Simulation summary

Within DD-PBE0 on HSE06 geometries, a hydrogen–selenium defect pair (Hᵢ–Se_Si) in elemental silicon (charge 0, spin 1/2, about C3v symmetry, nucleus: Se with 3 Si at 2.45 Å, part of the defect, 2.45 Å from the atom with the most spin) (remark: the cell is far too small for this state; the isotropic part lacks core polarization) is found to have a ⁷⁷Se isotropic hyperfine constant a_iso of 777 MHz and a uniaxial hyperfine parameter (A∥ − A_iso)/2 of selenium-77 of 16.5 MHz. A selenium-for-nitrogen substitution (Se_N) in beta-trisilicon tetranitride (charge -2, spin 1/2, on the N site with 3 Si at a mean 1.74 Å, about C1 symmetry, nucleus: Se with 3 Si at 2.33 to 2.75 Å, part of the defect, 2.33 Å from the atom with the most spin) was studied in DD-PBE0 on HSE06 geometries (remark: this charge is never the stable one; the isotropic part lacks core polarization), where its ⁷⁷Se isotropic hyperfine constant a_iso equals -5.08 MHz and its uniaxial hyperfine parameter (A∥ − A_iso)/2 of selenium-77 equals 81.7 MHz. A selenium-for-carbon substitution (Se_C) in 4H-carborundum in P6₃mc, No. 186 (4H polytype, charge +1, spin 1/2, on the hexagonal site of C, about Cs symmetry, nucleus: Se with 4 Si at 2.24 to 2.35 Å, part of the defect, 2.35 Å from the atom with the most spin) was studied in DFT-HSE06 (remark: the isotropic part lacks core polarization; in a test radical the isotropic part was over 25% off the all-electron value), where its ⁷⁷Se isotropic hyperfine constant a_iso equals 285 MHz and its uniaxial hyperfine parameter (A∥ − A_iso)/2 of selenium-77 equals 6.69 MHz.